{"compound": "triclinic yttrium indium oxide Y3InO", "space_group": "P1", "method": "r2SCAN+rVV10", "atomic volume [Å3/atom]": 25.1}
{"compound": "monoclinic TlCdPS4", "space_group": "P2_1/m", "method": "r2SCAN+rVV10", "atomic volume [Å3/atom]": 23.4}
{"compound": "tetragonal strontium palladium platinum antimonide Sr2Pd4PtSb3", "space_group": "P-4m2", "method": "r2SCAN", "atomic volume [Å3/atom]": 22.3}
{"compound": "tetragonal intermetallic Nb2CuGa", "space_group": "P4/mmm", "method": "r2SCAN", "atomic volume [Å3/atom]": 15.6}
{"compound": "cubic rubidium lithium europium iodide Rb2LiEuI6", "space_group": "Fm-3m", "method": "r2SCAN+rVV10", "atomic volume [Å3/atom]": 42.1}
{"compound": "monoclinic cesium silver actinium bromide CsAgAcBr5", "space_group": "C2/c", "method": "r2SCAN+rVV10", "atomic volume [Å3/atom]": 39.9}
{"compound": "FrRb2As", "space_group": "Cmcm", "method": "r2SCAN+rVV10", "atomic volume [Å3/atom]": 47.7}
{"compound": "trigonal cesium strontium yttrium chloride CsSrYCl6", "space_group": "P312", "method": "r2SCAN+rVV10", "atomic volume [Å3/atom]": 36.6}